Simulation summary

At the GGA-PBEsol level, BaHf3O6 (#123) (lattice fixed to that of BaTi3O6) shows a mean distance to the nearest neighbour of 2.072 Å and a mean distance from the Hf site to its first shell of neighbours of 2.270 Å.

According to PET-MAD-S 1.6+D3(BJ) (machine-learned potential), CdS2Zn (#160) has a lowest optical phonon at the zone centre (negative if imaginary) of 30.73 cm⁻¹.